Computed values

With rev-vdW-DF2, we obtain for P-AuBr (ε_biax = -0.8% in the (001) plane) an elastic strain energy of 0.409 meV atom⁻¹ and a mean biaxial stress (tension positive) of -0.334 GPa. With CHGNet 0.3.0 (machine-learned potential), we obtain for a sheet of BiSb5Se3Te6 (-0.75% uniaxial strain along a shortest lattice vector) an elastic strain energy of 0.075 meV atom⁻¹ and a uniaxial membrane stress (negative in compression) of -0.083 N/m. Calculations on β-quartz SiO2 (uniaxial strain ε = -1% along [11-20]) with PET-OMAD-S (machine-learned potential) yield an elastic strain energy of 0.510 meV atom⁻¹ and a uniaxial stress σ (positive in tension) of -1.172 GPa. With PET-OMAD-S (machine-learned potential), we obtain for Pb2HfSnO6 (space group P4mm, tetragonal) ((001) biaxial strain, ε_∥ = +1%, ε_⊥ = 0) an elastic strain energy of 2.734 meV atom⁻¹ and a mean biaxial stress (tension positive) of 3.075 GPa.